DFT results

Ti₃In₂ (0001) (space group No. 166), 4.9 Å thick
functional: hybrid DFT (HSE06)
remark: doubtful
electron work function: 4.32 eV

Co2FeSi (space group Fm-3m), Ru substituting for Co, 1 in 16
functional: DFT-LDA
remark: doubtful
total spin moment m_s of the cell: 38.08 μ_B

wolframite-type ScTaO₄, Al incorporated on the Ta sublattice (Al(Ta)), sublattice concentration 1/4
functional: DFT (r2SCAN)
calculated largest energy gap near the Fermi level: 3.425 eV
calculated energy separation between the highest filled and lowest empty states: 0.619 eV

InGa2P2As (space group P3m1), C substituting for As (site 2 of 2), 1 in 6
functional: hybrid DFT (HSE06)
remark: doubtful
substitutional energy: 3.49 eV